Calculated properties

When BiGaCrO6 [P42nm] is calculated with DFT (r2SCAN), the Cr spin moment magnitude (with SOC) is 1.66 Bohr magnetons.

We ran DFT (r2SCAN) on Ca2LaSn [P4/mmm] and found that its La spin moment magnitude (with SOC) is 0.27 Bohr magnetons.